Calculated properties

A vanadium vacancy (Vac_V) in monoclinic V2O5 [#12] was studied in r2SCAN+rVV10 with HSE06 band edges (remark: further charges may be stable), where its unpaired electrons (charge +1) equals 0.00, its unpaired electrons (charge -1) equals 2, its unpaired electrons (charge -2) equals 1 and its unpaired electrons (charge -5) equals 0.00.

Strontium replacing silver (Sr_Ag) in tetragonal HgAg2I4 [#111] was studied in r2SCAN+rVV10 with HSE06 band edges, where its unpaired electrons (charge +1) equals 0.00, its unpaired electrons (charge 0) equals 1 and its unpaired electrons (charge -1) equals 0.00.

Within r2SCAN+rVV10 with HSE06 band edges, a bismuth vacancy (V_Bi) in monoclinic GaBiTe [#8] (Wyck. 2a, frac. coords. 0 0 0) is found to have a unpaired electrons (charge +1) of 0.00, a unpaired electrons (charge 0) of 1 and a unpaired electrons (charge -1) of 0.00.

A phosphorus vacancy (V_P) in orthorhombic AlSr3P3 [#64] (at (x, y, z) = (0.16, 0.2, 0.62), Wyckoff 16g) was studied in r2SCAN+rVV10 with HSE06 band edges (remark: further charges may be stable), where its unpaired electrons (charge +3) equals 0.00, its unpaired electrons (charge +2) equals 1 and its unpaired electrons (charge +1) equals 0.00.

Lithium replacing strontium (Li_Sr) in monoclinic SrSnP2O8 [#15] was studied in r2SCAN with HSE06 band edges (remark: further charges may be stable), where its unpaired electrons (charge 0) equals 1 and its unpaired electrons (charge -1) equals 0.00.

Strontium replacing gallium (Sr_Ga) in zinc blende GaAs [#216] was studied in r2SCAN with HSE06 band edges, where its unpaired electrons (charge +1) equals 0.00, its unpaired electrons (charge 0) equals 1 and its unpaired electrons (charge -1) equals 0.00.

Within r2SCAN+rVV10 with HSE06 band edges, Co on Zn's site in CdZn3Te4 [P-43m] is found to have a unpaired electrons (charge 0) of 3 and a unpaired electrons (charge -1) of 2.

The beryllium self-interstitial (Be_i) in tetragonal BeLiP [#129] was studied in r2SCAN with HSE06 band edges (remark: further charges may be stable), where its unpaired electrons (charge +2) equals 0.00 and its unpaired electrons (charge -1) equals 1.

Interstitial O in NaGaO2 [Pna21] was studied in r2SCAN with HSE06 band edges, where its unpaired electrons (charge +1) equals 1, its unpaired electrons (charge 0) equals 0.00, its unpaired electrons (charge -1) equals 1 and its unpaired electrons (charge -2) equals 0.00.

Within r2SCAN with HSE06 band edges, a rubidium vacancy (V_Rb) in monoclinic RbBS3 [#14] (remark: further charges may be stable) is found to have a unpaired electrons (charge 0) of 1 and a unpaired electrons (charge -1) of 0.00.

Lanthanum replacing barium (La_Ba) in monoclinic BaAs2O6 [#15] was studied in r2SCAN with HSE06 band edges, where its unpaired electrons (charge +1) equals 0.00, its unpaired electrons (charge 0) equals 1 and its unpaired electrons (charge -1) equals 0.00.

Silicon replacing aluminum (Si_Al) in defect chalcopyrite Al2ZnTe4 (2c (0, 0.5, 0.25)) was studied in r2SCAN+rVV10 with HSE06 band edges, where its unpaired electrons (charge +1) equals 0.00, its unpaired electrons (charge 0) equals 1 and its unpaired electrons (charge -1) equals 0.00.

W on Zn's site in ZnInGaO4 [R3m] was studied in r2SCAN with HSE06 band edges (remark: further charges may be stable), where its unpaired electrons (charge +4) equals 0.00 and its unpaired electrons (charge +3) equals 1.

The magnesium self-interstitial (Mg_i) in trigonal ZnMg2O3 [#164] was studied in r2SCAN with HSE06 band edges (remark: further charges may be stable), where its unpaired electrons (charge +2) equals 0.00 and its unpaired electrons (charge +1) equals 1.

Within r2SCAN with HSE06 band edges, a lanthanum vacancy (V_La) in orthorhombic LaS2 (remark: further charges may be stable) is found to have a unpaired electrons (charge -2) of 1 and a unpaired electrons (charge -3) of 0.00.

Within r2SCAN with HSE06 band edges, the fluorine self-interstitial (F_i) in tetragonal Sr2BaF6 [#139] (remark: further charges may be stable) is found to have a unpaired electrons (charge 0) of 1 and a unpaired electrons (charge -1) of 0.00.

Interstitial Ba in BaMo3O10 [P21/c] was studied in r2SCAN with HSE06 band edges (remark: further charges may be stable), where its unpaired electrons (charge +2) equals 0.00 and its unpaired electrons (charge +1) equals 1.

Chromium replacing arsenic (Cr_As) in orthorhombic Ag3AsSe4 [#31] was studied in r2SCAN+rVV10 with HSE06 band edges, where its unpaired electrons (charge +1) equals 0.00, its unpaired electrons (charge 0) equals 1 and its unpaired electrons (charge -1) equals 2.

N on O's site in Zn2MoO4(TeO3) [P21] (site 2a at 0.5 0.11 0.73) was studied in r2SCAN with HSE06 band edges, where its unpaired electrons (charge +3) equals 0.00, its unpaired electrons (charge +2) equals 1, its unpaired electrons (charge +1) equals 0.00, its unpaired electrons (charge 0) equals 1 and its unpaired electrons (charge -1) equals 0.00.

Within r2SCAN with HSE06 band edges, iron replacing bismuth (Fe_Bi) in monoclinic Cd2BiAg3O6 [#12] is found to have a unpaired electrons (charge 0) of 3.

Within r2SCAN+rVV10 with HSE06 band edges, Si on P's site in BaP3 [C2/m] (site 4i at 0.41 0 0.02) is found to have a unpaired electrons (charge +1) of 0.00, a unpaired electrons (charge 0) of 1 and a unpaired electrons (charge -1) of 0.00.

Within r2SCAN+rVV10 with HSE06 band edges, a silicon vacancy (V_Si) in monoclinic BaGeSiS4 [#11] is found to have a unpaired electrons (charge +2) of 0.00, a unpaired electrons (charge +1) of 1, a unpaired electrons (charge 0) of 0.00, a unpaired electrons (charge -2) of 0.00, a unpaired electrons (charge -3) of 1 and a unpaired electrons (charge -4) of 0.00.

Carbon replacing arsenic (C_As) in orthorhombic MgBa2As2 [#36] (Wyck. 4a, frac. coords. 0 0.17 0.71) was studied in r2SCAN+rVV10 with HSE06 band edges, where its unpaired electrons (charge +1) equals 2, its unpaired electrons (charge 0) equals 1 and its unpaired electrons (charge -1) equals 0.00.

A sulfur-on-molybdenum antisite defect (S_Mo) in orthorhombic MoWS4 [#38] was studied in r2SCAN+rVV10 with HSE06 band edges, where its unpaired electrons (charge 0) equals 0.00, its unpaired electrons (charge -1) equals 1 and its unpaired electrons (charge -2) equals 0.00.